Within r²SCAN+SOC, the (101̄0) surface plane of Ca₂Au₃Zn₆ (space group No. 189) (19.8 Å slab) (remark: doubtful: it includes the strain energy of another functional's geometry) is found to have a surface energy per unit area of 1.02 J m-2.

Within DFT-PBEsol, the (112̄0) surface plane of ordered In₀.₂₅Al₀.₇₅P₀.₅Sb₀.₅ (space group No. 160) (8.4 Å slab) is found to have a surface energy per unit area of 0.61 J m-2.

The (100) surface plane of KTlSe₂ (space group No. 140) (12.0 Å slab) was studied in HSE12s+SOC (remark: doubtful: it includes the strain energy of another functional's geometry), where its surface energy per unit area equals 0.17 J m-2.

Within DFT-PBEsol, the (0001) surface plane of strontium arsenide (Sr₃As₂) (space group No. 164) (6.7 Å slab) is found to have a surface energy per unit area of 0.43 J m-2.

Within MACE-MPA-0 (machine-learned potential), the (112̄0) surface plane of ordered LaNiGe₀.₅Si₀.₅ (space group No. 187) (8.1 Å slab) is found to have a surface energy per unit area of 1.16 J m-2.

The (110) surface plane of RuRhZnSn (space group No. 216) (4.4 Å slab) was studied in PET-OMAD-S (machine-learned potential), where its surface energy per unit area equals 1.65 J m-2.

The (010) surface of Rh5Cu (space group C2/m) (5.6 Å film) was studied in r²SCAN+D3(BJ)-ATM, where its surface energy per unit area equals 2.69 J m-2.

Within hybrid DFT (HSE06), the (100) surface plane of SrCuGaN (space group No. 129) (15.0 Å slab) (remark: doubtful: it includes the strain energy of another functional's geometry) is found to have a surface energy per unit area of 0.94 J m-2.

The (100) surface plane of InRhO₃ perovskite (8.1 Å slab) was studied in MACE-MPA-0+D3(BJ) (machine-learned potential), where its surface energy per unit area equals 1.48 J m-2.

Within vdW-DF3-opt1, the (0001) surface plane of Au₃Cu₃Ga (space group No. 176) (4.5 Å slab) (remark: doubtful: it includes the strain energy of another functional's geometry) is found to have a surface energy per unit area of 1.11 J m-2.

The (101̄0) surface plane of FrMnBr₃ (space group No. 194) (13.2 Å slab) was studied in HSE12s (remark: not the ground state; doubtful: it includes the strain energy of another functional's geometry), where its surface energy per unit area equals 0.08 J m-2.

The (112̄0) surface plane of ordered In₀.₆Al₀.₄Sb (space group No. 160) (6.8 Å slab) was studied in DFT-PBEsol, where its surface energy per unit area equals 0.51 J m-2.

Within DFT (r2SCAN), the (001) surface plane of ytterbium dodecaboride (YbB₁₂) (space group No. 225) (11.2 Å slab) is found to have a surface energy per unit area of 3.83 J m-2.

Within DFT (r2SCAN), the (010) surface of Y2RhSi2 (space group C2/m) (6.3 Å film) is found to have a surface energy per unit area of 1.78 J m-2.

Within DFT-PBEsol, the (110) surface plane of InSn₂Sb (space group No. 122) (7.0 Å slab) is found to have a surface energy per unit area of 0.49 J m-2.

Within SevenNet-0 (machine-learned potential), the (110) surface plane of TiRhAs (space group No. 216) (10.3 Å slab) is found to have a surface energy per unit area of 1.07 J m-2.

Within SevenNet-l3i5 (machine-learned potential), the (101) surface of Ta4MnSi (space group P4/mcc) (5.8 Å film) is found to have a surface energy per unit area of 2.11 J m-2.

The (010) surface plane of TiRu₆Al₅ (space group No. 65) (12.7 Å slab) was studied in hybrid DFT (HSE06) (remark: doubtful: it includes the strain energy of another functional's geometry), where its surface energy per unit area equals 2.44 J m-2.

Within DFT (LDA), the (0001) surface plane of TaIr₃ (space group No. 166) (17.8 Å slab) (remark: doubtful: it includes the strain energy of another functional's geometry) is found to have a surface energy per unit area of 3.49 J m-2.

Within DFT-PBEsol, the (001) surface plane of Ni₅Cu₄ (space group No. 139) (3.5 Å slab) is found to have a surface energy per unit area of 2.28 J m-2.

The (100) surface plane of Ag₂Zn₃Ga₂ (space group No. 12) (4.3 Å slab) was studied in r²SCAN+SOC (remark: doubtful: it includes the strain energy of another functional's geometry), where its surface energy per unit area equals 0.91 J m-2.

The (110) surface plane of B2 OsAl (10.6 Å slab) was studied in hybrid DFT (HSE06) (remark: doubtful: it includes the strain energy of another functional's geometry), where its surface energy per unit area equals 2.71 J m-2.

The (11-20) surface of SnGe4SSe4 (space group R3m) (5.9 Å film) was studied in hybrid DFT (HSE06), where its surface energy per unit area equals 0.30 J m-2.

The (101̄0) surface plane of Sc₄IrCu₂Zn (space group No. 166) (5.3 Å slab) was studied in rev-vdW-DF2 (remark: doubtful: it includes the strain energy of another functional's geometry), where its surface energy per unit area equals 1.68 J m-2.

Within MS1, the (11-20) surface of GaAl3As2Sb2 (space group P3m1) (10.4 Å film) (remark: doubtful: it includes the strain energy of another functional's geometry) is found to have a surface energy per unit area of 0.54 J m-2.

The (110) surface plane of Ti₂Fe (space group No. 139) (6.3 Å slab) was studied in DFT-PBEsol, where its surface energy per unit area equals 2.17 J m-2.

The (110) surface plane of Mg₂Au₃Bi (space group No. 123) (9.4 Å slab) was studied in PET-OMat-S (machine-learned potential), where its surface energy per unit area equals 0.60 J m-2.

Within PET-OMat-S (machine-learned potential), the (11-20) surface of LiGeBiTe3 (space group P3m1) (6.4 Å film) is found to have a surface energy per unit area of 0.38 J m-2.

The (101̄0) surface plane of MnCuGa (space group No. 189) (14.1 Å slab) was studied in hybrid DFT (HSE06) (remark: doubtful: it includes the strain energy of another functional's geometry), where its surface energy per unit area equals 1.13 J m-2.

Within PET-OMat-S (machine-learned potential), the (101) surface plane of V₂MnRu₃ (space group No. 123) (8.5 Å slab) (remark: not the ground state) is found to have a surface energy per unit area of 2.58 J m-2.

Within PET-OMat-S (machine-learned potential), the (110) surface plane of Ir₃Se₂Te₄ (space group No. 12) (7.7 Å slab) is found to have a surface energy per unit area of 0.95 J m-2.

The (100) surface plane of RbKCaH₄ (space group No. 107) (11.0 Å slab) was studied in DFT (r2SCAN), where its surface energy per unit area equals 0.30 J m-2.